At the rSCAN level, ordered Mg₀.₂₅Cd₀.₅Zn₀.₂₅Te (space group P3m1) shows a calculated smallest valence-to-conduction band gap at the same k-point of 1.524 eV.
According to PBE, SnGeO4 (space group Cmmm) (-0.5% biaxial strain in the (001) plane) has a calculated smallest valence-to-conduction band gap at the same k-point of 1.063 eV.